Simulation summary

compound; symmetry; functional; ratio of absorption cross-section to particle volume for a small sphere suspended in water at wavelengths of 400 to 700 nm [μm²/μm³]; ratio of absorption cross-section to particle volume for a small sphere suspended in water at wavelengths of 700 to 1350 nm [μm²/μm³]
Zr2Rh6C; Fm-3m; DFT (r2SCAN); 7.7; 4.1